Computed values

NpCl5 in I4/m by r²SCAN+rVV10 shifted to the HSE06 gap -> refractive index at 589 nm (across c) 2.12, refractive index at 589 nm (along c) 1.88
Ba4Ga(CN2)N3 in No. 14 by r²SCAN shifted to the HSE06 gap -> refractive index at 589 nm (at 27° from c) 2.40, refractive index at 589 nm (along b) 2.43, refractive index at 589 nm (at 19° from a) 2.53
MgHF in No. 31 by r²SCAN shifted to the HSE06 gap -> refractive index at 589 nm (along a) 1.62, refractive index at 589 nm (along b) 1.53, refractive index at 589 nm (along c) 1.59
Fr2MnI5 in No. 107 by r²SCAN+U+rVV10 shifted to the HSE06 gap -> refractive index at 589 nm (across c) 1.61, refractive index at 589 nm (along c) 1.72
RbNaPbF6 in No. 149 by r²SCAN shifted to the HSE06 gap -> refractive index at 589 nm (across c) 1.43, refractive index at 589 nm (along c) 1.42
MgZn2MoN4 in I-42m by r²SCAN shifted to the HSE06 gap -> refractive index at 589 nm (across c) 2.61, refractive index at 589 nm (along c) 2.75
Ba3CdPu2O9 in No. 164 by r²SCAN shifted to the HSE06 gap -> refractive index at 589 nm (across c) 2.14, refractive index at 589 nm (along c) 2.17
Ca3In2Cl8 in No. 12 by r²SCAN+rVV10 shifted to the HSE06 gap -> refractive index at 589 nm (along c) 1.82, refractive index at 589 nm (along b) 1.82, refractive index at 589 nm (perpendicular to the bc plane) 1.83
KPtAtO6 in No. 149 by r²SCAN shifted to the HSE06 gap -> refractive index at 589 nm (across c) 3.39, refractive index at 589 nm (along c) 2.03
K2La2PaSe6 in C2/m by r²SCAN+rVV10 shifted to the HSE06 gap -> refractive index at 589 nm (perpendicular to the ab plane) 2.13, refractive index at 589 nm (along b) 2.43, refractive index at 589 nm (along a) 2.44
NbOI2 in No. 5 by r²SCAN+rVV10 shifted to the HSE06 gap -> refractive index at 589 nm (perpendicular to the bc plane) 2.80, refractive index at 589 nm (along b) 2.83, refractive index at 589 nm (along c) 3.36
BiNiIn2S6 in No. 11 by r²SCAN+rVV10 shifted to the HSE06 gap -> refractive index at 589 nm (nearly perpendicular to the ac plane) 2.89, refractive index at 589 nm (at 21° from a) 3.02, refractive index at 589 nm (at 46° from c) 3.49